First-principles data

With hybrid DFT (HSE06), we obtain for Sc2HfZn (P4/mmm) a computed E_gap of 0.00 eV.

With BEEF-vdW, we obtain for KBrF2 (P63/mmc) a computed E_gap of 2.46 eV.

With vdW-DF-C09, we obtain for SiS2 (Pnnm) a computed E_gap of 0.38 eV.

Calculations on TaTi3Ge2 (I4mm, no. 107) with DFT (r2SCAN) yield a computed E_gap of 0.00 eV.

Calculations on YHfZn2 (P4/mmm) with r2SCAN+SOC yield a computed E_gap of 0.00 eV.

Calculations on BeCdSeTe (Pmm2, no. 25) (+1.5% [001] uniaxial strain, lateral dimensions fixed) with LDA+SOC yield a computed E_gap of 0.62 eV.

When unstrained MgSe (zincblende, F-43m) is measured, the band gap is 4.0 eV. Calculations on wurtzite MgSe (+2.25% [1-100] uniaxial strain, lateral dimensions fixed) with ωB97X yield a computed E_gap of 7.85 eV.

Calculations on Mg3ZnHg2O6 (Pm, no. 6) with hybrid DFT (HSE06) yield a computed E_gap of 2.63 eV.

Calculations on AuSi (Pnma, no. 62) with hybrid DFT (HSE06) yield a computed E_gap of 0.00 eV.

Calculations on SrPtSO6 (P312, no. 149) with hybrid DFT (HSE06) yield a computed E_gap of 4.02 eV.

Calculations on PtAu4 (I4/m, no. 87) with HISS yield a computed E_gap of 0.00 eV.

With DD-RSH-CAM, we obtain for MgVAsO2F8 (Cm, no. 8) (in the MgNbVO2F8 lattice) a computed E_gap of 7.97 eV.